crystal  symmetry  theory  result
2H-copper indium oxide  P63/mmc, #194  r2SCAN  √⟨u_c²⟩ of Cu at 298 K 0.074 Å; u_rms of Cu perpendicular to c at 298 K 0.129 Å; √⟨u_c²⟩ of In at 298 K 0.099 Å; u_rms of In perpendicular to c at 298 K 0.066 Å; √⟨u_c²⟩ of O at 298 K 0.078 Å; u_rms of O perpendicular to c at 298 K 0.087 Å
O12 P3 Ta1 Zr1  R3c, #161  r2SCAN  √⟨u_c²⟩ of O at 298 K 0.122 Å; u_rms of O perpendicular to c at 298 K 0.120 Å
sodium manganese silicate (Na2MnSiO4)  Pc, #7  r2SCAN+U  rms vibrational amplitude of Si in the a direction at 298 K 0.082 Å; RMS atomic displacement (Si, b axis, 298 K) 0.079 Å; √⟨u_c²⟩ of Si at 298 K 0.081 Å; rms vibrational amplitude of O in the a direction at 298 K 0.112 Å; RMS atomic displacement (O, b axis, 298 K) 0.107 Å; √⟨u_c²⟩ of O at 298 K 0.106 Å
As1 Cu1 Ge1 S1  R3m, #160  r2SCAN  √⟨u_c²⟩ of S at 298 K 0.093 Å; u_rms of S perpendicular to c at 298 K 0.100 Å
As1 Sc3 Te3  P21/m, #11  r2SCAN+rVV10  rms vibrational amplitude of Te in the a direction at 298 K 0.092 Å; RMS atomic displacement (Te, b axis, 298 K) 0.093 Å; √⟨u_c²⟩ of Te at 298 K 0.094 Å
O12 Rh2 Se4 Sr1  P2/m, #10  r2SCAN  rms vibrational amplitude of Sr in the a direction at 298 K 0.086 Å; RMS atomic displacement (Sr, b axis, 298 K) 0.100 Å; √⟨u_c²⟩ of Sr at 298 K 0.088 Å; rms vibrational amplitude of Rh in the a direction at 298 K 0.071 Å; RMS atomic displacement (Rh, b axis, 298 K) 0.061 Å; √⟨u_c²⟩ of Rh at 298 K 0.073 Å
Y2InSbO7  Imma  r2SCAN  rms vibrational amplitude of Sb in the a direction at 298 K 0.052 Å; RMS atomic displacement (Sb, b axis, 298 K) 0.048 Å; √⟨u_c²⟩ of Sb at 298 K 0.051 Å; rms vibrational amplitude of O in the a direction at 298 K 0.085 Å; RMS atomic displacement (O, b axis, 298 K) 0.076 Å; √⟨u_c²⟩ of O at 298 K 0.079 Å
yttrium oxynitrate (YO(NO3))  Pcca, #54  r2SCAN+rVV10  rms vibrational amplitude of Y in the a direction at 298 K 0.066 Å; RMS atomic displacement (Y, b axis, 298 K) 0.079 Å; √⟨u_c²⟩ of Y at 298 K 0.066 Å; rms vibrational amplitude of N in the a direction at 298 K 0.090 Å; RMS atomic displacement (N, b axis, 298 K) 0.083 Å; √⟨u_c²⟩ of N at 298 K 0.091 Å